When the L1_2-Al$_{3}$Sc Σ5(210)[001] STGB with interstitial N (0.89 solute atoms per nm²) is calculated with DFT (PBEsol) (remark: not checked against measurements), the segregation energy relative to the equivalent site in bulk Al$_{3}$Sc (negative if bound), most stable site is -0.64 eV.